First-principles data

At the HSE level, an indium dopant on a silicon site in 4H-silicon carbide (polytype: 4H, site: Si (hexagonal), charge: -1 e) (remark: from a small supercell, whose images affect the defect strongly) shows an on-site force constant of In (softest direction) of 20.9 eV/Å², an on-site force constant of In (intermediate direction) of 21.5 eV/Å² and an on-site force constant of In (stiffest direction) of 21.5 eV/Å².